First-principles data

## (11-20) face of 4H-SiC terminated by hydrogen, neutral Sn atom on Si's site, 1.07 nm² cell
r2SCAN+rVV10 results
remark: its k-points omit Γ, so the gap may be too wide
calculated gap of the thin slab with its surface states (with Sn in the third atomic layer): 3.50 eV
calculated gap of the thin slab with its surface states (with Sn in the fourth atomic layer): 3.50 eV

## Mo(CH2CHCH2)Cp(CO)2 adsorbed on Mo(110) precovered with 11.4 H per nm², 1.75 nm² cell
r2SCAN+rVV10//rev-vdW-DF2 results
remark: the same calculation in rev-vdW-DF2 missed its lab check on clean surfaces; an adsorbed state may be short-lived; it may split as it lands
ΔE_ads relative to the clean surface (positive = weaker adsorption): 1.88 eV

## monoclinic (P21/c) HfO2 with Gd on 12.5% of the cation sites, Ge on 6.25% of the cation sites and compensating vacancies on 3.12% of the O sites, stress-free, one quasi-random Hf26Gd4Ge2O62 cell
r2SCAN meta-GGA results
remark: not checked against measurements; a more distorted form of the stress-free monoclinic phase is lower
smallest of the three pseudocubic lattice parameters: 5.138 Å
intermediate pseudocubic lattice parameter: 5.183 Å
largest pseudocubic lattice parameter: 5.363 Å

## gas-phase reaction Ru(EtCp)(dmpd) + Si(OH)4 → Ru(OSi(OH)3)(EtCp) + Hdmpd, second reactant: a molecular model of a silanol, in a model with no Si-H; surface modeled: silica; Hdmpd: 2,4-dimethyl-1,3-pentadiene, dmpd: 2,4-dimethylpentadienyl
ωB97M-V//ωB97X-D3(BJ) results
remark: not checked against measurements; the saddle lies below the separated products; part of the path wasn't followed, so the barrier may be higher
enthalpic barrier at 298 K from infinitely separated reactants along the singlet reaction path: 68.1 kJ/mol

## gaseous GaCl3(OH2)⁺, doublet, cation of: aquatrichlorogallium
ωB97X-D3(BJ) results
maximum bond angle θ(Cl-Ga-O): 105 deg

## amorphous carbon-doped silicon oxide (SiCOH) with a methyl/Si molar ratio of two thirds (represented by Si27C18O45H54), reaction Si-O + H2O → Si-OH + H-O of one molecule with one Si-O bond, at one 1.64 Å bond picked for a low product, with the attacked Si bonded to 3 O and 1 C, and the leaving O to 2 Si at an angle of 140° to the bond
PBE0-D3(BJ) on r2SCAN+rVV10 geometries results
remark: the same calculation in r2SCAN+rVV10 missed its lab check on reaction energies; the glass is a bond-switching model
energy of reaction from the separated gas molecule and glass, negative when energetically favored: -0.41 eV

## CH2C* dissociation into CH2* and C* on the Al/Co-terminated CoAl(110) surface
optB88-vdW//rev-vdW-DF2 results
remark: not checked against measurements
ΔE_rxn (species adsorbed separately): 0.81 eV

## gas-phase OH⁺ formation via e⁻ + WCl2(OH) → WCl2 + OH⁺ + 2e⁻
r2SCAN-D4//ωB97X-D3(BJ) results
remark: not checked against measurements; a ground state's spin is unsure
minimum energy thermochemically required for the reaction at 0 K: 17.84 eV

## wurtzite GaN in P63mc, Mo on Ga's site, charge +3
r2SCAN meta-GGA results
Mo displacement from the ideal lattice site: 0.03 Å

## amorphous Al2O3 layer on a bixbyite-structured In2O3(001) substrate, O atom (bonded to 2 Al at 1.93 to 1.98 Å and 2 In at 2.14 to 2.17 Å; at the interface) in a stack
HSE06 hybrid DFT results
remark: one small model of the interface
ground-state intrinsic atomic orbital (IAO) charge on the oxygen atom: -0.83 e

## adsorption structure of CF2 on bare, non-hydroxylated m-HfO2(001), coverage 0.95 per nm², reacted: split into CF (on Hf and O) and F (on Hf), 1 C-F bond opened
r2SCAN+rVV10 results
remark: the surface is metastable, as it has a lower form
shortest adsorbate–surface C–Hf distance: 2.43 Å
shortest adsorbate–surface F–Hf distance: 2.12 Å
shortest adsorbate–surface C–O distance: 1.24 Å

## α-quartz SiO2(0001) with 9.7 geminal silanols per nm², Zr atom (in C8H25N4Zr; bonded to 4 N, and to O of the surface) of reacted Zr(NMe2)4 (turned into C8H25N4Zr (with H from the slab, on O)), coverage 0.70 per nm²
r2SCAN on r2SCAN+rVV10 geometries results
remark: other products may be lower
ground-state partial charge on Zr from Bader analysis: 2.41 e
Bader charge of Zr with the core hole (hole charge included): 2.33 e
adsorbate's uptake of Bader electrons in response to core ionisation (overstates the charge transfer): 0.14

## H_i in a-In-Zn-O (In:Zn = 1:5), 150-atom sample no. 5, Fermi level at the conduction band minimum, against ½H2
DD-PBE0 results
remark: a learned potential made the glass; not checked against measurements; includes a lasting rearrangement of the glass
formation energy of a hydroxyl with two nearby trapped electrons at the most stable site in charge state -1: 0.19 eV

## bare W(110) slab, reaction Hacac → C5H7O2* + H* (by C-H scission; Hacac = acetylacetone (enol)), 1.13 nm² cell
optB88-vdW//r2SCAN+rVV10 results
remark: not checked against measurements
reaction energy with the products still adsorbed and the surface annealed, referenced to the separated reactants: -3.02 eV

## gas-phase ion-pair formation e⁻ + GeH2(OMe)2 → GeH(OMe)2⁺ + H⁻ + e⁻
CCSD(T)//ωB97X-D3(BJ) results
remark: not checked against measurements
minimum energy thermochemically required for the reaction at 0 K: 9.82 eV

## β-Si3N4(0001) with NH2 and NH coverages of 6.0 and 6.0 nm⁻², band of the scissor of NH2 bonded to Si (one mode per cell) at the reacting site after the step N-H* + SiMe3Cl → N-SiMe2Cl* + CH4, 1.5 nm² cell
r2SCAN+rVV10 results
remark: such values missed their lab check in r2SCAN+rVV10; the product may have lower forms
wave number (harmonic): 1539 cm^-1
harmonic frequency with H replaced by D: 1145 cm^-1